First-principles data

PBEsol run on Hf2SiO in R-3m, #166 (remark: doubtful) finished: DOS within ~0.2 eV of E_F = 0.237 states/eV per atom